Task: estimate the DFT-LDA result for monoclinic PbCd4S3Se2 (C2/m).
Answer: calculated bandgap energy 0.23 eV

Task: estimate the PBEsol+DMFT result for trigonal VPt2Te6 (P-3m1).
Answer: calculated bandgap energy 0.00 eV

Q: What does HISS give for orthorhombic Mg2CdY3Cu3 (Amm2) (under biaxial strain of -2.25% in the (001) plane)?
A: The calculated bandgap energy is 0.00 eV.

Task: estimate the HSE06 hybrid DFT result for rhombohedral Cu2Cr3SbSe8 (R-3m) (parallel (FM) spin order).
Answer: calculated bandgap energy 0.00 eV

Q: What does DFT (PBEsol) give for rhombohedral ordered Hf0.5Zr0.5MoN2 (R3m)?
A: The calculated bandgap energy is 0.00 eV.

Q: What does sX-LDA give for tetragonal CuGa2PS2 (I-4m2) (+4.5% strain applied along the [001] axis)?
A: The calculated bandgap energy is 1.56 eV.

Task: estimate the DFT (PBEsol) result for tetragonal WO3 (P-421m) (under biaxial strain of +1% in the (110) plane).
Answer: calculated bandgap energy 0.99 eV
Experimentally, unstrained WO3 (P21/c) has a band gap of 2.7 eV (indirect).

Task: estimate the HISS result for monoclinic Mn3FeB3C (Pm) ((001) biaxial strain, ε∥ = +2.4%, ε⊥ = 0).
Answer: calculated bandgap energy 0.00 eV

Q: What does HSEsol give for Fe6In2SnPb3 (Imm2) (at 9 GPa) (remark: not the ground state)?
A: The calculated bandgap energy is 0.00 eV.

Q: What does HISS give for rhombohedral CdSnO3 (R32) (75% unlike-species pairs, R3 ordering)?
A: The calculated bandgap energy is 3.14 eV.
Measurements on CdSnO3 (perovskite) find a band gap of 3.0 eV.

Task: estimate the r2SCAN meta-GGA result for orthorhombic Cd2PtSn (Cmc21).
Answer: calculated bandgap energy 0.00 eV

Task: estimate the HSE06 hybrid DFT result for trigonal Rh5PtNi4 (P3m1) (-3.6% strain applied along the [0001] axis).
Answer: calculated bandgap energy 0.00 eV

Q: What does HSE06 hybrid DFT give for monoclinic Ga3Al2N2P3 (Cm)?
A: The calculated bandgap energy is 0.92 eV.

Task: estimate the GW (G0W0 from HSE06) result for hexagonal GeC (P63/mmc) (-2.4% strain applied along the [0001] axis).
Answer: calculated bandgap energy 0.84 eV

Q: What does sX-LDA give for cubic Cs2NpBr6 (Fm-3m)?
A: The calculated bandgap energy is 2.31 eV.

Task: estimate the GW (G0W0 from r2SCAN) result for monoclinic ordered Cd0.5Zn0.5Se0.75Te0.25 (C2) (under biaxial strain of -1% in the (001) plane).
Answer: calculated bandgap energy 1.76 eV